| formula | space group | system | observed | method | remark | result |
|---|---|---|---|---|---|---|
| manganese selenide | P-3m1 | +1% (0001) biaxial strain | unstrained MnSe (NaCl type, Fm-3m): band gap = 2.5 eV | LDA (VWN) | - | calculated bandgap energy 0.45 eV |
| Zn8Sn | I4/mmm | - | - | DFT-HSE06 | - | average DOS within approximately ±0.2 eV of the Fermi level 0.258 states/eV per atom |
| C22H15I2O6P | P1 | - | - | HSE06+D3(BJ) | doubtful | hole conductivity effective mass (directional harmonic mean) 2.046 m₀ |
| lithium nitrate | R-3c | +1% uniaxial strain parallel to [1-100] | - | DFT-PBEsol | - | CBM effective mass 3.83 m₀ |